Crystal, System, Functional, Remark, Reaction energy of the ligand's uptake [eV]
β-ZrF4(100) with one added ZrF4 unit, "reaction Zr(dmae)2* + F* + Hdmae(g) → Zr(dmae)3* + HF(g) (dmae = 2-dimethylaminoethoxide) at the added Zr atom (originally bonded to 6 F), 1.54 nm² cell", HSE06-D3(BJ)//r²SCAN+rVV10, not checked against measurements, -0.09